missing O atom with F added, near the boundary of amorphous SiO2 on amorphous InGaZnO4 (model 2) (within non-crystalline SiO2, 0.4 Å from interface no. 1) was studied in HISS (remark: one site in one model; shallow levels aren't counted; includes a wider rearrangement of the stack), where its stable charge across the gap of amorphous InGaZnO4 equals 1 e.

Within r2SCAN, Ge_Ga near the a-Al2O3/a-InGaZnO4 interface (within non-crystalline InGaZnO4, 2.2 Å from interface no. 1) (remark: one site in one model; shallow levels aren't counted) is found to have a stable charge across the gap of amorphous InGaZnO4 of 1 e.

extra H atom at an interstitial site near the amorphous HfO2/amorphous InGaZnO4 interface (host a-HfO2, depth from interface 1: 0.3 Å, bonded neighbors: 1 O at q = +1, 1 In and 1 Zn at q = -1) was studied in TASK (remark: one site in one model; shallow levels aren't counted), where its stable charge across the gap of amorphous InGaZnO4 equals 1 e.